1. IrAlO₄ in I4₁md: r2SCAN+rVV10 optical reflectance for 589 nm light 28.69 %, index of refraction at 589 nm 2.252, optical extinction coefficient at a wavelength of 589 nm 1.434, index of refraction at 193 nm 2.436, optical extinction coefficient at a wavelength of 193 nm 0.993
2. Pb3HgTe4 in P4/mmm, at 6 GPa: PBEsol optical reflectance for 589 nm light 68.20 %, optical extinction coefficient at a wavelength of 589 nm 5.046, index of refraction at 193 nm 1.374, optical extinction coefficient at a wavelength of 193 nm 1.881
3. Hf₂PdNiSi₄ in Pm: LAK optical reflectance for 589 nm light 52.58 %, index of refraction at 589 nm 3.410, optical extinction coefficient at a wavelength of 589 nm 3.052, index of refraction at 193 nm 1.817, optical extinction coefficient at a wavelength of 193 nm 2.451
4. Sr₃GeO in Pnma: PBEsol optical reflectance for 589 nm light 45.15 %, index of refraction at 589 nm 3.614, optical extinction coefficient at a wavelength of 589 nm 2.251, index of refraction at 193 nm 1.126, optical extinction coefficient at a wavelength of 193 nm 1.313
5. GaInSbAs in Pmm2: v2-sregTM optical reflectance for 589 nm light 39.95 %, index of refraction at 589 nm 3.922, optical extinction coefficient at a wavelength of 589 nm 1.379, index of refraction at 193 nm 0.837, optical extinction coefficient at a wavelength of 193 nm 2.239
6. SrPbHf₂O₆ in Pmma, Pmma atomic arrangement with 67% mixed pairs: PBE0 optical reflectance for 589 nm light 12.70 %, index of refraction at 589 nm 2.107, optical extinction coefficient at a wavelength of 589 nm 0.000, index of refraction at 193 nm 3.043, optical extinction coefficient at a wavelength of 193 nm 0.361
7. AcAgSO₆ in P312: r2SCAN optical reflectance for 589 nm light 44.32 %, index of refraction at 589 nm 0.898, optical extinction coefficient at a wavelength of 589 nm 1.688, index of refraction at 193 nm 1.877, optical extinction coefficient at a wavelength of 193 nm 0.290
8. Sr₂Co₂GeSi in P4mm, lattice parameters set to Sr₂Rh₂GeSi values: r2SCAN optical reflectance for 589 nm light 36.64 %, index of refraction at 589 nm 1.836, optical extinction coefficient at a wavelength of 589 nm 1.883, index of refraction at 193 nm 1.496, optical extinction coefficient at a wavelength of 193 nm 1.297
9. TaNi₂Pd in Pmmn: PBEsol optical reflectance for 589 nm light 55.42 %, index of refraction at 589 nm 4.470, optical extinction coefficient at a wavelength of 589 nm 3.191, index of refraction at 193 nm 1.399, optical extinction coefficient at a wavelength of 193 nm 2.330
10. Pd₂AgCu₂In in P6̄m2, lattice parameters set to Ni₂AgCu₂In values: PBEsol optical reflectance for 589 nm light 70.05 %, index of refraction at 589 nm 1.569, optical extinction coefficient at a wavelength of 589 nm 3.789, index of refraction at 193 nm 1.463, optical extinction coefficient at a wavelength of 193 nm 1.583
11. CrTi₃C₂N₂ in P6̄m2, lattice parameters set to CrMo₃C₂N₂ values: PBEsol optical reflectance for 589 nm light 46.78 %, index of refraction at 589 nm 3.418, optical extinction coefficient at a wavelength of 589 nm 2.484, index of refraction at 193 nm 2.330, optical extinction coefficient at a wavelength of 193 nm 2.069
12. CrRhNi₂ in F222, ε_biax = +2.4% in the (001) plane, all other strains zero: PBEsol (remark: doubtful: it relaxed to a cell whose proportions differ from the given one's by over 8%) optical reflectance for 589 nm light 73.48 %, index of refraction at 589 nm 3.425, optical extinction coefficient at a wavelength of 589 nm 5.664, index of refraction at 193 nm 0.896, optical extinction coefficient at a wavelength of 193 nm 1.851